DFT results

ordered K0.5Li0.5 (Pm-3m) | WC (remark: doubtful: it includes the strain energy of another functional's geometry) | mixing energy relative to K and Li in the Im-3m structure: 162.9 meV per atom
KLi3 (Fm-3m) | PBEsol (remark: doubtful: the cell and its end members may not have kept one structure) | mixing energy relative to K and Li in the Im-3m structure: 164.8 meV per atom
ordered K0.75Li0.25 (Fm-3m) | WC (remark: doubtful: it includes the strain energy of another functional's geometry) | mixing energy relative to K and Li in the Im-3m structure: 96.08 meV per atom